Computed values

Task: estimate the r2SCAN result for La4Ag2C [#12].
Answer: zz component of the C electric-field-gradient tensor in its principal axis system -0.68 ×10²¹ V/m² and EFG asymmetry (C) 0.15

Q: What does r2SCAN give for CsPu3O9 [#65]?
A: The E_coh is 5.43 eV atom⁻¹ and the density is 7.38 g cm⁻³.

Task: estimate the r2SCAN result for Ca2PtAu2 [C2/m].
Answer: zz component of the Pt electric-field-gradient tensor in its principal axis system 13.9 ×10²¹ V/m² and EFG asymmetry (Pt) 0.69

Q: What does r2SCAN + spin-orbit coupling give for FePd4Pt3 [#59]?
A: The magnetocrystalline anisotropy constant is 1.44 MJ/m³, the magnetic anisotropy energy (MAE) is 1.1 meV per magnetic atom, the anisotropy field is 6.7 T, the magnetic hardness parameter κ is 2.49 and the theoretical limit of the magnetic energy product (BH)_max is 58 kJ/m³.

Q: What does r2SCAN+rVV10 with HSE06 band edges give for tetragonal Zr3GeO8(001) grown on rhombohedral GeSb2Te4(0001)?
A: The band offset VBM(film) − VBM(substrate) is -3.83 eV and the band offset CBM(film) − CBM(substrate) is 1.76 eV.

Task: estimate the HSE06 + spin-orbit coupling result for a Si1−xSnx (x = 0.09375)/Si1−xGex (x = 0.625) heterostructure, strained to Si (001) (remark: the electron barrier from the first layer into the second missed its lab check).
Answer: band offset VBM(first layer) − VBM(second layer) -0.327 eV

Q: What does r2SCAN with HSE06 band edges give for molybdenum substituting for vanadium (Mo(V)) in BaAg2MgV2O8 [#147] (in equilibrium with the phases into which the crystal would decompose)?
A: The formation energy E_f of the defect with charge +1 for a Fermi level at the top of the valence band is -1.09 eV, the formation energy E_f of the defect with charge 0 for a Fermi level at the top of the valence band is 2.33 eV and the formation energy E_f of the defect with charge -1 for a Fermi level at the top of the valence band is 6.10 eV.

Q: What does r2SCAN + spin-orbit coupling give for holes in Mg5Te4Se [P3m1]?
A: The thermopower S with 1e+18 carriers/cm³ at 900 K is 610 uV/K, the thermopower S with 1e+19 carriers/cm³ at 900 K is 415 uV/K, the thermopower S with 1e+20 carriers/cm³ at 900 K is 245 uV/K and the thermopower S with 1e+21 carriers/cm³ at 900 K is 122 uV/K.

Q: What does r2SCAN+rVV10 give for AuZrF6 [#2]?
A: The zz component of the Au electric-field-gradient tensor in its principal axis system is -26.2 ×10²¹ V/m², the EFG asymmetry (Au) is 0.07, the magnitude of e²qQ/h at the Au site is 346 MHz and the highest ν_NQR(Au) is 173 MHz.

Q: What does r2SCAN+rVV10 give for BaSn4Sb2 [#166]?
A: The single-crystal elastic constant C33 is 31.4 GPa.

Q: What does r2SCAN give for La2Mg4IrCu [#38]?
A: The zz component of the Ir electric-field-gradient tensor in its principal axis system is 31.5 ×10²¹ V/m², the EFG asymmetry (Ir) is 0.80, the magnitude of e²qQ/h at the Ir site is 622 MHz and the highest ν_NQR(Ir) is 343 MHz.

Task: estimate the r2SCAN result for SrCa2Al2 [#12].
Answer: closest Al–Al contact distance 2.69 Å, shortest Ca–Al distance 3.16 Å and shortest Sr–Al distance 3.55 Å

Q: What does HSE06 + spin-orbit coupling give for p-type conduction in HgCdSe2 [#156]?
A: The (PF/τ)_max (300 K) is 5.0 ×10¹⁰ W/(m K² s), the (PF/τ)_max (600 K) is 15 ×10¹⁰ W/(m K² s) and the (PF/τ)_max (900 K) is 32 ×10¹⁰ W/(m K² s).

Task: estimate the HSE06 result for RbAgCrBr6 [#149].
Answer: maximum absolute site-projected moment within Cr spheres 3.02 μB, maximum absolute site-projected moment within Ag spheres 0.29 μB and maximum absolute site-projected moment within Br spheres 0.18 μB

Q: What does DD-RSH-CAM give for oxygen substituting for antimony (O(Sb)) in wurtzite gallium(III) antimonide [#186]?
A: The transition level ε(−/+) measured from the VBM is 0.23 eV and the transition level ε(−/+) measured down from the CBM is 0.53 eV.

Task: estimate the HSE06 result for Hf vacancy in α-NaFeO2-type SrHfN2 [R-3m] (remark: further charges may be stable).
Answer: transition level ε(2+/4+) measured from the VBM 0.43 eV and transition level ε(2+/4+) measured down from the CBM 0.76 eV

Task: estimate the r2SCAN result for Ag6AuZn2 [#12].
Answer: zz component of the Au electric-field-gradient tensor in its principal axis system -7.88 ×10²¹ V/m², EFG asymmetry (Au) 0.24, magnitude of e²qQ/h at the Au site 104 MHz and highest ν_NQR(Au) 52.6 MHz

Q: What does r2SCAN give for Nb6VFe [#139]?
A: The mean local plus induced spin moment per V atom is 1.14 μB and the mean local plus induced spin moment per Fe atom is 1.92 μB.

Task: estimate the r2SCAN result for ScPtIn2 [#63].
Answer: zz component of the Pt electric-field-gradient tensor in its principal axis system 9.67 ×10²¹ V/m² and EFG asymmetry (Pt) 0.27

Q: What does r2SCAN give for (H3O)2KAlF6 [#205] (at 300 K)?
A: The κph is 1.8 W/(m·K), the κL (isotopically pure) is 1.8 W/(m·K), the phonon thermal conductivity for a grain size of 100 nm is 1.6 W/(m·K), the lattice thermal diffusivity is 0.79 mm²/s and the anharmonic phonon linewidth as a percentage of phonon frequency (weighted by heat capacity) is 3.6.

Q: What does r2SCAN give for KNaFeO3 [C2/c]?
A: The T_MFA is 297 K, the Curie–Weiss temperature is -308 K, the spin wave (SW) bandwidth WSW is 39 meV and the maximum spin-wave velocity is 16 km s⁻¹.

Task: estimate the GW (G0W0@r2SCAN) result for keutschite (AgCu2AsS4).
Answer: calculated bandgap energy 1.00 eV

Q: What does HSEsol give for rhombohedral copper(I) ferrite?
A: The calculated minimum direct energy gap is 1.79 eV.

Task: estimate the HSE06 result for a selenium vacancy defect (Vac(Se)) in Cd5Se4S [#156] (site 1b at 1/3 2/3 0.82) (remark: further charges may be stable).
Answer: transition level ε(0/2+) measured from the VBM 0.87 eV and transition level ε(0/2+) measured down from the CBM 0.70 eV